Calculated properties

We ran DFT (PBEsol) on Ga_Al in trigonal Al2CNTi4 (space group P-3m1) (Ga doping level: 25%) and found that its density of states within about 0.4 eV of the Fermi level is 0.418 states/eV per atom.

We ran r2SCAN meta-GGA on Hf substituting for Zr in ZrReSi (space group P31m) (1 in 9) and found that its density of states within about 0.4 eV of the Fermi level is 0.246 states/eV per atom.

We ran DFT-LDA on hexagonal NW (space group P6_3mc) and found that its density of states within about 0.4 eV of the Fermi level is 0.636 states/eV per atom.

We ran MS2 on marcasite FeTe2 and found that its density of states within about 0.4 eV of the Fermi level is 0.055 states/eV per atom.

When N_i⁰ in orthorhombic Al4N3P (space group Amm2) (calculated in a cell of 32 atoms) is calculated with DFT (PBEsol), the density of states within about 0.4 eV of the Fermi level is 0.070 states/eV per atom.

When a neutral Si vacancy in alpha-MoSi2 (space group I4/mmm) (27-atom cell) is calculated with DFT (PBEsol), the density of states within about 0.4 eV of the Fermi level is 0.374 states/eV per atom.

We ran vdW-DF on Va_Al⁰ (8-fold site) in tetragonal Al2C2Ti3Y3 (space group P4mm) (calculated in a cell of 30 atoms) and found that its density of states within about 0.4 eV of the Fermi level is 0.831 states/eV per atom.

We ran PW91 on O substituting for N (site 3 of 3) in Hf2Zr3N5 (space group R-3m) (20% O) and found that its density of states within about 0.4 eV of the Fermi level is 0.334 states/eV per atom.